First-principles data

Formula & Symmetry & System & Functional & Remark & Result \\
\hline
tetragonal HfO$_2$ (100) on top of In$_2$O$_3$ (110) & - & - & r2SCAN+rVV10 & - & work of separation 3.02 J/m²; shortest distance across 2.07 Å; interface dipole -0.0680 eV \\
R-3m RbLuO2(0001) on R-3m YOF(0001) & - & - & r2SCAN+rVV10 with HSE06 band edges & - & valence offset (film less substrate) 5.22 eV; conduction offset (film less substrate) 3.73 eV \\
tantalum digermanide (TaGe$_2$) & P6$_2$22, No. 180 & compare: mixture & LDA against the same mixture relaxed again & - & energy in LDA above the mixture of its competing phases -89 meV per atom \\
BiBrTe/PtSe$_2$ vdW heterojunction & - & - & r2SCAN+rVV10 with HSE06 band edges & - & electron barrier from the lower sheet into the upper -0.471 eV \\
Zr$_3$Mn/HfO$_2$ stack & - & - & r2SCAN with HSE06 band edges & a learned potential made the glass; doubtful & hole barrier 4.29 eV \\
GaP (110) contacted by PdGa (110) & - & - & r2SCAN+rVV10 with HSE06 band edges & this method failed a lab check: a barrier's change between two metals on one substrate & electron barrier 1.63 eV; hole barrier 0.587 eV \\
SrSn (001) on top of cubic CdS (110) & - & - & r2SCAN+rVV10 & this method failed a lab check: work of separation & work of separation 1.06 J/m² \\
WSe$_2$ (0001) contacted by Cu$_3$Sn (100) & - & - & r2SCAN+rVV10 with HSE06 band edges & this method failed a lab check: a barrier's change between two metals on one substrate & electron barrier 0.483 eV; hole barrier 0.932 eV \\